Simulation summary

| Formula | Symmetry | Functional | Atomic volume [Å3/atom] |
|---|---|---|---|
| ScZr4Tl | Cmmm, no. 65 | N12 | 22.5 |
| In3GaNSb3 | Pm | HSEsol | 26.8 |